Simulation summary

Ni3Sc2Y (P4/mmm, No. 123) by DFT-LDA => enthalpy of formation -0.43 eV atom⁻¹
Ru3Sc2Ta (P4/mmm, No. 123) by HSE => enthalpy of formation -0.84 eV atom⁻¹
IrNb3 (Pm-3n, No. 223) by r²SCAN => enthalpy of formation -0.50 eV atom⁻¹
NaLiO (F-43m) by RPA@r2SCAN => enthalpy of formation -1.61 eV atom⁻¹
Mo3Co3Al2 (R32) by PET-OMat-S (machine-learned potential) => enthalpy of formation -0.05 eV atom⁻¹
Au7Ge (Fm-3m, No. 225) by GGA-PBEsol => enthalpy of formation 0.03 eV atom⁻¹
ScFClI (R3m, No. 160) by HSE06+D3(BJ) => enthalpy of formation -2.64 eV atom⁻¹
Fe2Si (P-3m1, No. 164) by GGA-PBEsol => enthalpy of formation -0.48 eV atom⁻¹ [lab value: Fe2Si (phase not stated): formation enthalpy -77.9 kJ/mol]
AgK2RbO2 (I4/mmm, No. 139) by PBEsol+D3 (remark: doubtful: it includes the strain energy of another functional's geometry) => enthalpy of formation -1.05 eV atom⁻¹
WCaSr2O6 (C2/m, No. 12) by HSE => enthalpy of formation -2.83 eV atom⁻¹
Zn3Hg2MgTe6 (P3m1, No. 156) by vdW-DF3-opt1 => enthalpy of formation -0.34 eV atom⁻¹
Zn2C (P-3m1, No. 164) by GGA-PBEsol => enthalpy of formation 0.95 eV atom⁻¹
Co5Ti (Cmmm, No. 65) by r²SCAN (remark: doubtful) => enthalpy of formation -0.13 eV atom⁻¹
Li3HF2 (Immm, No. 71) by SevenNet-0 (machine-learned potential) => enthalpy of formation -2.05 eV atom⁻¹
Li2AgNa3Sb2 (P3m1, No. 156) by GGA-PBEsol => enthalpy of formation -0.41 eV atom⁻¹
La4IrIn3 (Pmm2) by r2SCAN+rVV10 => enthalpy of formation -0.61 eV atom⁻¹
LiNaGeF6 (P312, No. 149) by SOGGA11 (remark: doubtful: it includes the strain energy of another functional's geometry) => enthalpy of formation -2.55 eV atom⁻¹
Al2ZnTa (I-4m2, No. 119) by HSE => enthalpy of formation -0.22 eV atom⁻¹
YRhTe (F-43m) by HSE (remark: doubtful: it includes the strain energy of another functional's geometry) => enthalpy of formation -1.43 eV atom⁻¹
Ga2SeS (R3m) by SCAN+rVV10 (remark: doubtful: it relaxed to a cell whose proportions differ from the given one's by over 8%) => enthalpy of formation -0.36 eV atom⁻¹
ZnCd6Te7 (R3m, No. 160) by GGA-PBEsol => enthalpy of formation -0.38 eV atom⁻¹
NiSr2BaO4 (C2/c, No. 15) by vdW-DF-cx (remark: doubtful: it includes the strain energy of another functional's geometry) => enthalpy of formation -2.47 eV atom⁻¹
SrTiF5 (C2/c) by HSE => enthalpy of formation -3.87 eV atom⁻¹
ordered ThNI0.75Br0.25 (I4mm, No. 107) by r2SCAN+SOC => enthalpy of formation -2.15 eV atom⁻¹
Nb5Zr2 (R-3m, No. 166) by SevenNet-l3i5 (machine-learned potential) (remark: doubtful: it relaxed to a cell whose proportions differ from the given one's by over 8%) => enthalpy of formation 0.07 eV atom⁻¹
ordered Zn0.5Hg0.5Se0.25S0.5Te0.25 (Pm, No. 6) by r2SCAN+rVV10 (remark: doubtful: it includes the strain energy of another functional's geometry) => enthalpy of formation -0.45 eV atom⁻¹
Mg2SeS3 (Pm) by r²SCAN => enthalpy of formation -0.97 eV atom⁻¹
TiZrHfTe6 (P312, No. 149) by BEEF-vdW => enthalpy of formation -0.77 eV atom⁻¹
TiRhCuAl (F-43m) by MS-B86bl => enthalpy of formation -0.68 eV atom⁻¹
GaB4P4Sb (I-4, No. 82) by r²SCAN => enthalpy of formation -0.24 eV atom⁻¹
Tl4H4TeSe3 (P1, No. 1) by r2SCAN+D3(BJ) => enthalpy of formation -0.12 eV atom⁻¹
Ta3HfC4 (Cmmm, No. 65) by HSE => enthalpy of formation -0.85 eV atom⁻¹